DFT results

crystal	space group	system	theory	remark	total spin moment per cell [Bohr magnetons]	maximum site-projected spin moment [Bohr magnetons]
WMo3S4Se4	P3m1	P substituting for Se (site 4 of 4), 8.33% P	PBE+D3(BJ)	doubtful	0.165	0.026
carborundum	No. 44	Vac(Si)× center, under +2.25% of biaxial strain in the (110) plane, 32-atom cell	WC	-	2	0.460
ScInN2	R-3m	Ti substituting for Sc, 1 in 7	mBJ	doubtful	1	0.760
ZnWO4	P2/c	Cl substituting for O (2-fold site), 1 in 16	LDA	-	1	0.590
Ga2Al3P3As2	Imm2	neutral Ga-on-As antisite, 30-atom cell	MS2	doubtful: the moment doesn't fit the electron count, so bands are partly filled on this k-mesh	1.667	0.214
Zr3Ge3N8	No. 5	Al(Ge) center (site 2 of 2), 1 in 6	PBEsol	-	0.973	0.100
anti-ThCr2Si2-type La2BiO2	-	Nd(La) center, 1 in 10	PBEsol	-	3.063	2.897
strontium tungsten oxide	No. 15	Nb(W) center, 1 in 4	PBEsol	-	1	0.156
stishovite (SiO2)	P42/mnm	neutral Si vacancy, 24-atom cell	LDA (VWN)	doubtful: the moment doesn't fit the electron count, so bands are partly filled on this k-mesh	2.973	0.425
HfSn3O8	Cmmm	Bi substituting for Sn (site 1 of 2), 1 in 6	rSCAN	doubtful	0.439	0.075
cubic strontium titanium oxide	No. 221	N(O) center, 1 in 24	PBEsol+U	-	1	0.524
Li2TaNbO6	No. 146	H(i)× center, 40-atom cell	PBE	-	1	0.269
manganese metagermanate ilmenite	-	Sn(Ge) center, 1 in 8	PBEsol	-	0.001	4.387
Zn5S4Te	No. 8	P(S) center (site 2 of 4), 1 in 12	AM05	doubtful	0.001	0.000
MnHfO3	No. 161	Sb(Mn) center, 1 in 8	vdW-DF-cx	doubtful: the moment doesn't fit the electron count, so bands are partly filled on this k-mesh	4.668	4.363
TiVO3	R3c	Hf substituting for Ti, 1 in 8	PBE	-	0.001	1.864
Cs2Al2As2O7	C2	N substituting for O (site 2 of 3), 1 in 14	PBEsol+D3	-	1	0.750
Ge3Si3N8	No. 6	Vac(Ge)× center (site 2 of 3), 28-atom cell	PBEsol	doubtful: the moment doesn't fit the electron count, so bands are partly filled on this k-mesh	3.818	0.333
InGa3Al2N6	No. 156	C(N) center (site 3 of 6), 1 in 18	PBEsol	doubtful: the moment doesn't fit the electron count, so bands are partly filled on this k-mesh	0.750	0.125
BiSbSeTe2	-	Si(Sb) center in a sheet, 1 in 4	PBE	doubtful: the moment doesn't fit the electron count, so bands are partly filled on this k-mesh	0.778	0.113
In2GaAlP4	Pmm2	neutral Al vacancy, 32-atom cell	PBE	doubtful: the moment doesn't fit the electron count, so bands are partly filled on this k-mesh	1.889	0.154
SiGe	P21	neutral H interstitial, 32-atom cell	LDA	doubtful	0.000	0.000
BeZnO2	P3m1	Cu substituting for Be, 1 in 9	LDA+U	-	1	0.661
In3GaTe2Se2	No. 156	Bi(Te) center (site 1 of 2), 1 in 8	rev-vdW-DF2	doubtful: the moment doesn't fit the electron count, so bands are partly filled on this k-mesh	0.556	0.147